Computed values

PBEsol on HSE06 geometries predicts that the O_i defect in alpha-Al2O3 [R-3c, No. 167] (charge +1, spin 1/2, about C1 symmetry, nucleus: Al with 6 O at 1.81 to 1.98 Å, 2.44 Å from the atom with the most spin) has an e²qQ/h of ²⁷Al of 3.08 MHz and an integrated spin magnetization in the atom's Voronoi volume of 0.003 electrons.

DD-PBE0 on HSE06 geometries predicts that B on Al's site next to a vacancy of Al in wurtzite AlN [P63mc] (charge 0, spin 3/2, about C1 symmetry, nucleus: Al with 4 N at 1.86 to 1.93 Å, 3.57 Å from the atom with the most spin) has an e²qQ/h of ²⁷Al of 4.21 MHz and an integrated spin magnetization in the atom's Voronoi volume of -0.001 electrons.